Calculated properties

LAK on r2SCAN geometries run on Ga-Zn-O in the amorphous phase (Ga:Zn at. ratio 5:1), H atom (neighbours Ga at 1.67 Å (which has 3 O), Ga at 1.69 Å (3 O); nearest O at 2.78 and 2.79 Å) at an O vacancy holding one H (charge +1; as H on metal; the missing O was bonded to 3 Ga; nearest metals Ga at 1.7 Å, Ga at 1.8 Å, Ga at 2.6 Å, Ga at 3.3 Å and Ga at 3.4 Å) (remark: such values missed their lab check, which had only other elements; a learned potential made the glass; includes a lasting rearrangement of the glass) finished: ²H C_Q = 0.083 MHz, quadrupolar asymmetry = 0.29
HSE06 on r2SCAN geometries run on In-Ga-O in the amorphous phase (In:Ga at. ratio 1:5), H atom (of a hydroxyl; nearest O at 0.971 and 2.04 Å; its O has Ga at 1.87 Å (which has 5 O), Ga at 2.14 Å (5 O)) at interstitial H (charge -1; as a hydroxyl; nearest metals Ga at 2.3 Å, Ga at 2.8 Å, Ga at 2.8 Å, Ga at 2.8 Å and Ga at 3.2 Å) (remark: such values missed their lab check, which had only other elements; a learned potential made the glass; the structure isn't a minimum in HSE06; metals trap two of the electrons, and in HSE06 such forms are almost never as stable as charge +1) finished: ²H C_Q = 0.285 MHz, quadrupolar asymmetry = 0.07
HSE06 on r2SCAN geometries run on In-Zn-O in the amorphous phase (In:Zn at. ratio 1:2), H atom (neighbours Zn at 1.62 Å (which has 3 O), In at 2.04 Å (4 O); nearest O at 2.53 and 2.62 Å) at an O vacancy holding two H (charge 0; as two H on metals; the missing O was bonded to 1 In and 3 Zn; nearest metals Zn at 1.8 Å, In at 1.8 Å, Zn at 2.2 Å, Zn at 2.7 Å and In at 3.2 Å) (remark: such values missed their lab check, which had only other elements; a learned potential made the glass) finished: ²H C_Q = 0.049 MHz, quadrupolar asymmetry = 0.64
LAK on r2SCAN geometries run on In-Zn-O in the amorphous phase (In:Zn at. ratio 2:1), H atom (neighbours In at 1.74 Å (which has 3 O), In at 2.30 Å (4 O); nearest O at 2.74 and 2.82 Å) at an O vacancy holding one H (charge -1; as H on metal; the missing O was bonded to 3 In; nearest metals In at 1.8 Å, In at 2.1 Å, In at 2.7 Å, In at 3.5 Å and In at 3.6 Å) (remark: such values missed their lab check, which had only other elements; a learned potential made the glass; it may ionize in a larger cell; metals trap two of the electrons, and in HSE06 such forms are almost never as stable as charge +1) finished: ²H C_Q = 0.070 MHz, quadrupolar asymmetry = 0.09
HSE06 on r2SCAN geometries run on In-Ga-O in the amorphous phase (In:Ga at. ratio 1:2), H atom (of a hydroxyl; nearest O at 0.984 and 1.80 Å; its O has Ga at 1.88 Å (which has 4 O), Ga at 1.91 Å (5 O)) at interstitial H (charge +1; as a hydroxyl; nearest metals Ga at 2.6 Å, Ga at 2.6 Å, Ga at 2.7 Å, Ga at 3.1 Å and In at 3.3 Å) (remark: such values missed their lab check, which had only other elements; a learned potential made the glass; includes a lasting rearrangement of the glass) finished: ²H C_Q = 0.233 MHz, quadrupolar asymmetry = 0.08
LAK on r2SCAN geometries run on In-Ga-Zn oxide (amorphous, 3:2:1 metal atomic ratio), H atom (of a hydroxyl; nearest O at 0.995 and 1.76 Å; its O has Ga at 1.86 Å (which has 4 O), In at 2.19 Å (6 O)) at interstitial H (charge +1; as a hydroxyl; nearest metals Ga at 2.5 Å, In at 2.7 Å, Zn at 2.8 Å, Ga at 3.1 Å and In at 3.1 Å) (remark: such values missed their lab check, which had only other elements; a learned potential made the glass; includes a lasting rearrangement of the glass) finished: ²H C_Q = 0.208 MHz, quadrupolar asymmetry = 0.07
r²SCAN run on In-Ga-Zn oxide (amorphous, 1:4:1 metal atomic ratio), H atom (neighbours In at 1.77 Å (which has 4 O); nearest O at 2.40 and 2.43 Å; H at 2.25 Å) at an O vacancy holding two H (charge 0; as two H on metals; the missing O was bonded to 1 In, 1 Ga and 1 Zn; nearest metals Ga at 1.7 Å, Zn at 2.1 Å, In at 2.3 Å, Ga at 3.3 Å and Ga at 3.7 Å) (remark: such values missed their lab check, which had only other elements; a learned potential made the glass) finished: ²H C_Q = 0.052 MHz, quadrupolar asymmetry = 0.19
LAK on r2SCAN geometries run on In-Ga-Zn oxide (amorphous, 2:1:3 metal atomic ratio), H atom (of a hydroxyl; nearest O at 1.006 and 1.62 Å; its O has Zn at 2.12 Å (which has 4 O), In at 2.24 Å (6 O), In at 2.26 Å (5 O)) at interstitial H (charge -1; as a hydroxyl; nearest metals Zn at 2.6 Å, Zn at 2.6 Å, In at 2.6 Å, In at 2.8 Å and In at 2.8 Å) (remark: such values missed their lab check, which had only other elements; a learned potential made the glass; it may ionize in a larger cell; metals trap two of the electrons, and in HSE06 such forms are almost never as stable as charge +1; includes a lasting rearrangement of the glass) finished: ²H C_Q = 0.176 MHz, quadrupolar asymmetry = 0.06
HSE06 on r2SCAN geometries run on In-Ga-Zn oxide (amorphous, 3:1:1 metal atomic ratio), H atom (neighbours In at 1.86 Å (which has 5 O), Ga at 2.04 Å (4 O), In at 2.11 Å (6 O); nearest O at 2.35 and 2.38 Å) at an O vacancy with one H 2.8 Å away (charge -1; as H on metal; the missing O was bonded to 3 In; the metals nearest to the vacant site are In at 1.6 Å, In at 1.8 Å, In at 2.3 Å, In at 3.2 Å and Ga at 3.6 Å) (remark: such values missed their lab check, which had only other elements; a learned potential made the glass; it may ionize in a larger cell; metals trap two of the electrons, and in HSE06 such forms are almost never as stable as charge +1; the sign means little, as η is near 1) finished: ²H C_Q = -0.028 MHz, quadrupolar asymmetry = 0.98
r²SCAN run on In-Ga-Zn oxide (amorphous, 10:1:1 metal atomic ratio), H atom (neighbours In at 1.74 Å (which has 4 O); nearest O at 2.74 and 2.76 Å) at an O vacancy holding one H (charge -1; as H on metal; the missing O was bonded to 4 In; nearest metals In at 2.0 Å, In at 2.0 Å, In at 2.5 Å, In at 2.5 Å and Zn at 3.4 Å) (remark: such values missed their lab check, which had only other elements; a learned potential made the glass; it may ionize in a larger cell; metals trap two of the electrons, and in HSE06 such forms are almost never as stable as charge +1) finished: ²H C_Q = 0.058 MHz, quadrupolar asymmetry = 0.07
r²SCAN run on In-Ga-Zn oxide (amorphous, 2:3:1 metal atomic ratio), H atom (neighbours Ga at 1.52 Å (which has 3 O), In at 2.14 Å (5 O); nearest O at 2.40 and 2.44 Å; H at 2.24 Å) at an O vacancy holding two H (charge 0; as two H on metals; the missing O was bonded to 2 In and 2 Ga; nearest metals Ga at 2.2 Å, In at 2.3 Å, In at 2.4 Å, Ga at 2.5 Å and In at 3.4 Å) (remark: such values missed their lab check, which had only other elements; a learned potential made the glass) finished: ²H C_Q = 0.108 MHz, quadrupolar asymmetry = 0.06